First-principles data

At the PBE level, the ilmenite-type zinc metastannate(0001) surface (film 19.1 angstroms in thickness) shows a surface energy per unit area of 0.3 J/m².
According to PET-MAD-S 1.6 (machine-learned potential), the orthorhombic zirconium digermanide(001) surface (#63) (film 7.5 angstroms in thickness) has a surface energy per unit area of 1.3 J/m².
At the SevenNet-0 (machine-learned potential) level, the (100) surface of CoFe (Cmmm) (6.9 Å film) shows a surface energy per unit area of 2.6 J/m².
At the PBEsol level, the monoclinic Fe2 Ga1 N1(100) surface (#4) (film 8.1 angstroms in thickness) shows a surface energy per unit area of 1.2 J/m².
According to SevenNet-0 (machine-learned potential), the (110) surface of B2 NiMn (Pm-3m) (10.1 Å film) has a surface energy per unit area of 1.5 J/m².
At the PBEsol level, the tetragonal As2 Ni4 Zr1(001) surface (#136) (film 3.7 angstroms in thickness) shows a surface energy per unit area of 1.7 J/m².
According to PBE, the orthorhombic TiNiSi(010) surface (#62) (film 3.6 angstroms in thickness) (remark: doubtful: it includes the strain energy of another functional's geometry) has a surface energy per unit area of 2.4 J/m².
According to PBEsol, the trigonal N3 V1 Zr2(10-10) surface (#164) (film 8.1 angstroms in thickness) (remark: doubtful) has a surface energy per unit area of 2.6 J/m².
According to PET-OMat-S (machine-learned potential), the rhombohedral Co1 Cu1(11-20) surface (#166) (film 8.6 angstroms in thickness) has a surface energy per unit area of 2.0 J/m².
At the SevenNet-0 (machine-learned potential) level, the (010) surface of Sc2Pt3Si2 (Pbam) (13.0 Å film) shows a surface energy per unit area of 1.3 J/m².
At the SevenNet-0 (machine-learned potential) level, the β-gallium(III) selenide(010) surface (film 5.8 angstroms in thickness) shows a surface energy per unit area of 0.2 J/m².
According to PBE, the thortveitite-type indium germanate(110) surface (film 5.3 angstroms in thickness) has a surface energy per unit area of 0.8 J/m².
According to PBE, the rhombohedral Cd2 Se1 Te1(11-20) surface (#160) (film 8.9 angstroms in thickness) (remark: doubtful: it includes the strain energy of another functional's geometry) has a surface energy per unit area of 0.2 J/m².
At the PBE level, the trigonal Mo1 N2 Ta1(10-10) surface (#164) (film 9.9 angstroms in thickness) (remark: doubtful: it includes the strain energy of another functional's geometry) shows a surface energy per unit area of 2.0 J/m².
At the PBEsol level, the wurtzite aluminum nitride(10-10) surface (#186) (film 13.5 angstroms in thickness) shows a surface energy per unit area of 2.3 J/m².
At the LDA level, the (11-20) surface of InGaSb2 (P3m1) (8.9 Å film) (remark: doubtful: it includes the strain energy of another functional's geometry) shows a surface energy per unit area of 0.5 J/m².
According to PBE, the hexagonal Mn3 Sn1(0001) surface (#194) (film 4.2 angstroms in thickness) (remark: doubtful: it includes the strain energy of another functional's geometry) has a surface energy per unit area of 1.4 J/m².
According to LDA, the (010) surface of TiCoSi4 (Amm2) (3.5 Å film) (remark: doubtful: it includes the strain energy of another functional's geometry) has a surface energy per unit area of 1.7 J/m².
At the PET-OMat-S (machine-learned potential) level, the orthorhombic Ni1 Pd1 Si2(010) surface (#26) (film 11.9 angstroms in thickness) shows a surface energy per unit area of 1.5 J/m².
At the PBEsol level, the cubic tin(111) surface (#225) (film 8.2 angstroms in thickness) shows a surface energy per unit area of 0.4 J/m². Measurements on Sn (I41/amd) find a mean surface energy of 0.685 J/m² (at the melting point).
According to PW91, the cubic cadmium fluoride(111) surface (film 19.0 angstroms in thickness) (remark: doubtful: it includes the strain energy of another functional's geometry) has a surface energy per unit area of 0.3 J/m².
According to PBEsol, the tetragonal Hf1 O6 Sn1 Sr2(100) surface (#87) (film 11.5 angstroms in thickness) (remark: doubtful: it includes the strain energy of another functional's geometry) has a surface energy per unit area of 1.3 J/m².
At the PBE level, the cubic Nb3 Ta1(110) surface (#225) (film 9.3 angstroms in thickness) (remark: doubtful: it includes the strain energy of another functional's geometry) shows a surface energy per unit area of 2.1 J/m².
According to PBE, the orthorhombic Cd1 Mg1 O4 Zn2(010) surface (#38) (film 8.0 angstroms in thickness) has a surface energy per unit area of 1.8 J/m².
According to LDA, the orthorhombic Ge1 Si1 W1(010) surface (#59) (film 12.1 angstroms in thickness) (remark: doubtful: it includes the strain energy of another functional's geometry) has a surface energy per unit area of 2.3 J/m².
At the PBE level, the rhombohedral Cd2 Se2 Te3 Zn3(11-20) surface (#160) (film 6.6 angstroms in thickness) shows a surface energy per unit area of 0.2 J/m².
According to PBEsol, the rhombohedral Ag4 Sb2 Sr1(10-10) surface (#166) (film 5.4 angstroms in thickness) has a surface energy per unit area of 0.8 J/m².
At the PBE level, the FeSi-type ruthenium monosilicide(001) surface (film 4.7 angstroms in thickness) (remark: doubtful: it includes the strain energy of another functional's geometry) shows a surface energy per unit area of 2.0 J/m².
At the PET-OMAD-S (machine-learned potential) level, the hexagonal Hf3 Sb1(0001) surface (#194) (film 10.3 angstroms in thickness) shows a surface energy per unit area of 1.4 J/m².
According to LDA, the monoclinic Cs1 Na3 O2(100) surface (#12) (film 6.7 angstroms in thickness) (remark: doubtful: it includes the strain energy of another functional's geometry) has a surface energy per unit area of 0.4 J/m².
At the MACE-MPA-0 (machine-learned potential) level, the rhombohedral Mg2 S1 Se1(11-20) surface (#166) (film 9.4 angstroms in thickness) shows a surface energy per unit area of 0.7 J/m².
At the vdW-DF2 level, the (100) surface of Sr2LaTaAs4 (C2/m) (7.1 Å film) (remark: doubtful: it includes the strain energy of another functional's geometry) shows a surface energy per unit area of 1.2 J/m².